Crystal & Symmetry & Case & Method & Remark & Result \\
\hline
OsAl & Pm-3m & nitrogen interstitial adjacent to the osmium vacancy (N(i)–V(Os)) & RPBE + defect scattering theory & not checked against measurements; spin-orbit coupling would change it & residual resistivity increase per at.% of defects, dilute limit 10.9 μΩ cm per at.% \\
Al3Ta & I4/mmm & nitrogen interstitial adjacent to the aluminum vacancy (N(i)–V(Al)), empty 2b Al site, TiAl3-type (D0_22) structure & PBEsol + defect scattering theory & not checked against measurements; only the initial slope, as a whole at.% may add far less; may not be converged with the cell's size; spin-orbit coupling would change it & orientationally averaged specific residual resistivity (dilute limit) 57.4 μΩ cm per at.% \\
NiSi & Pnma & added Cl atom, having taken the site of one Si, which it pushed off & r2SCAN + defect scattering theory & not checked against measurements; less reliable, as a host atom has left its site; another form has nearly the same energy & orientationally averaged specific residual resistivity (dilute limit) 52.0 μΩ cm per at.%; dρ_0,a/dc (c → 0) 43.2 μΩ cm per at.%; Δρ0,b/c in the dilute limit 53.5 μΩ cm per at.%; out-of-plane (c-axis) residual resistivity per at.%, dilute limit 59.2 μΩ cm per at.% \\